First-principles data

| crystal | symmetry | system | theory | avg. NN distance r_NN [Å] | shortest center-to-vertex distance in the I coordination polyhedron [Å] | distance from iodine to the furthest atom in its first coordination sphere [Å] |
|---|---|---|---|---|---|---|
| Cr₂Se₂ClI | Pmm2 | +3% biaxial strain in the (001) plane, other dimensions held | r²SCAN+rVV10 | 2.530 | 2.708 | 2.708 |